Computed values

We ran DFT (r2SCAN) on VNbN2 in Pmm2, orthorhombic (3 + 3 superlattice) and found that its formation energy per atom is -1.26 eV atom⁻¹.
We ran MS2 on NiMoAs in P-62m, hexagonal (remark: doubtful: it includes the strain energy of another functional's geometry) and found that its formation energy per atom is -0.27 eV atom⁻¹.
We ran r²SCAN-L on Al3Ga3InP7 in R3m, rhombohedral (on the lattice of InGa3Al3As7) and found that its computed minimum direct band gap is 0.932 eV.
When Bi3SbP4S4 in P1, triclinic is calculated with r²SCAN+D3(BJ), the ρ is 5.220 g/cm³, the average nearest-neighbor distance ⟨d_NN⟩ is 2.287 Å, the unit cell dimension a is 6.035 Å, the lattice constant b is 7.318 Å, the lattice parameter c is 8.191 Å and the mean separation ⟨d⟩ between antimony and its 2 closest neighbors is 2.523 Å.
We ran hybrid DFT (HSE06) on LiInSeS in I212121 and found that its average volume per atom is 24.5 Å^3/atom.
We ran PET-OMAD-S (machine-learned potential) on ordered Hg0.8Zn0.2Se0.4Te0.6 in Imm2, orthorhombic (+4.5% shear strain between [001] and [010]) and found that its lowest zone-center optical phonon frequency (negative if imaginary) is 13.82 cm⁻¹.
When Bi3GaIn2 in I-4m2, tetragonal is calculated with DFT (PBEsol), the average volume per atom is 35.8 Å^3/atom.
We ran DFT (r2SCAN) on V2ScMgN in P4/mmm, tetragonal and found that its average volume per atom is 14.2 Å^3/atom.
We ran BLYP on GaAuZr6 in Pm-3, cubic and found that its near-Fermi-level density of states (DOS, window half-width ≈ 0.2 eV) is 0.977 states/eV per atom.
When wolframite-type scandium orthoniobate is calculated with G0W0+BSE, the binding energy E_bind of the lowest momentum-direct exciton is 0.656 eV, the E_X (lowest bright state) is 4.766 eV and the n_BSE(589 nm) is 2.336.
When Lu4N2O3 in C2/m, monoclinic is calculated with MACE-MPA-0 (machine-learned potential), the average volume per atom is 14.4 Å^3/atom.
When Zn3Si5 in R-3m, rhombohedral is calculated with DFT (r2SCAN), the ρ is 4.382 g/cm³, the average nearest-neighbor distance ⟨d_NN⟩ is 2.559 Å, the unit cell dimension a is 6.511 Å, the lattice parameter c is 10.42 Å and the mean distance d_avg of the 6 nearest atoms from the Si site is 2.559 Å.